Calculated properties

TbFeP₂ (P4/nmm)
functional: DFT-PBE
E_form: -1.00 eV/atom

ZrVS₄ (Pc), spin-polarized, FM
functional: DFT-PBE
maximum spin magnetic moment on a single atom: 1.070 μB

MnFe₂Co₂ (Fmmm), -2% biaxial strain parallel to (001)
functional: DFT-PBEsol
net magnetic moment μ: 1.74 μB per atom

ZB GaAs, +2% (001) biaxial strain, out-of-plane dimension fixed
functional: DFT (LDA)
elastic strain energy: 8.810 meV per atom
average in-plane stress (tensile positive): 3.040 GPa

Zn3SSe2 (I-4m2)
functional: SevenNet-0 (machine-learned potential)
volume per atom: 22.5 Å^3/atom

CdIn₂Se₄ (I4̄), lattice fixed to that of ZnIn₂Se₄
functional: DFT-PBEsol
calculated direct gap Eg,dir: 0.748 eV
measured: unstrained CdIn2Se4 (β, I-4): smallest direct gap = 1.49 eV (absorption edge)

HP3-SiS₂, under uniaxial strain of -4.5% in the [100] direction, other dimensions fixed
functional: DFT-PBE
elastic strain energy: 8.043 meV per atom
uniaxial normal stress (compression negative): -2.619 GPa

CsInCl₂ (Cmcm), shear strain of +1.5% between the [100] and [001] directions
functional: HSE06@PBE
calculated band gap: 2.66 eV

Al3Ga2N3Sb2 (R3m)
functional: DFT-PBE
E_form: -0.39 eV/atom

GeSi4C5 (R3m), at 5 GPa
functional: DFT (LDA)
DOS within ~0.2 eV of EF: 0.177 states/eV per atom

PtCu₅ (Cmmm), -2% [001] uniaxial strain
functional: MEAM (force field)
volume per atom: 12.4 Å^3/atom

HfMoZrTiO₈ (P2)
functional: DFT-PBEsol
net magnetic moment μ: 0.16 μB per atom

PdNiGaAg (Cm)
functional: SevenNet-l3i5 (machine-learned potential)
E_form: -0.14 eV/atom

TaNbO4 (P21/c), -1.5% biaxial strain in the (010) plane, other dimensions held
functional: DFT-PBE
DOS within ~0.4 eV of EF: 0.424 states/eV per atom
elastic strain energy: 9.373 meV per atom
average in-plane stress (tensile positive): -8.033 GPa

CsBaNiO₃ (Cmce)
functional: PBE+U
maximum spin magnetic moment on a single atom: 1.970 μB

Zn2HfTiO6 (C2/m)
functional: MACE-MPA-0 (machine-learned potential)
lowest Γ-point phonon frequency excluding acoustic modes (imaginary reported as negative): -209.2 cm^-1